Simulation summary

vacancy-compensated Gd-doped Pca2₁ HfO2, Gd on 6.25% of cation sites and vacancies on 1.56% of O sites, (001) layer under equibiaxial strain of -2%, one Hf30Gd2O63 special quasi-random cell, domain-wall-free polarization reversal through the tetragonal phase | DFT-LDA (remark: the same calculation in r2SCAN+rVV10 missed its lab check; real films switch at far lower fields) | Ec,int from the path's maximum slope, forward direction: 14.4 MV/cm | intrinsic coercive field from the maximum slope of the switching path, backward: 8.6 MV/cm
substoichiometric polar Pca2_1 ZrO2 with uncompensated oxygen vacancies occupying 1.56% of the O sublattice, (111) orientation, -2% equibiaxial strain, Zr32O63 simulation cell, homogeneous switching through the tetragonal (T) phase | r2SCAN+rVV10 (remark: this method missed its lab check; real films switch at far lower fields) | Ec,int from the path's maximum slope, forward direction: 8.7 MV/cm | intrinsic coercive field from the maximum slope of the switching path, backward: 8.6 MV/cm
cation-codoped polar orthorhombic HfO2 containing Al (12.5% of cation sites) and Mo (6.25% of cation sites), fully relaxed, one Hf26Al4Mo2O64 SQS, uniform switching through the tetragonal P4_2/nmc structure | GGA-PBEsol (remark: the same calculation in r2SCAN+rVV10 missed its lab check; the tetragonal structure is distorted; real films switch at far lower fields) | Ec,int from the path's maximum slope, forward direction: 10.5 MV/cm | intrinsic coercive field from the maximum slope of the switching path, backward: 16.5 MV/cm
vacancy-compensated Al-doped Pca2₁ HfO2, Al on 12.5% of cation sites and vacancies on 3.12% of O sites, (001) film, -2% biaxial strain, Hf28Al4O62 SQS cell, homogeneous polarization switching via Pbcm with O crossing the cation planes | DFT-LDA (remark: the same calculation in r2SCAN+rVV10 missed its lab check; a more distorted form of the stress-free polar phase is lower; real films switch at far lower fields) | Ec,int from the path's maximum slope, forward direction: 17.2 MV/cm | intrinsic coercive field from the maximum slope of the switching path, backward: 18.5 MV/cm
polar o-ZrO2 co-doped with cation-site V (12.5%) and anion-site N (6.25%), zero stress, single Zr28V4O60N4 SQS cell, homogeneous polarization switching with polar and spacer layers interchanged | DFT-LDA (remark: the same calculation in r2SCAN+rVV10 missed its lab check; the polar phase is strongly distorted; a more distorted form of the stress-free polar phase is lower; real films switch at far lower fields) | Ec,int from the path's maximum slope, forward direction: 6.2 MV/cm | intrinsic coercive field from the maximum slope of the switching path, backward: 1.5 MV/cm
polar orthorhombic (Pca21) ZrO2, (101)-oriented layer strained biaxially by -1%, whole-crystal polarization flip where former spacer layers turn polar and former polar layers turn into spacers | GGA-PBEsol (remark: the same calculation in r2SCAN+rVV10 missed its lab check; another path to the same state is lower; real films switch at far lower fields) | Ec,int from the path's maximum slope, forward direction: 10.6 MV/cm | intrinsic coercive field from the maximum slope of the switching path, backward: 10.7 MV/cm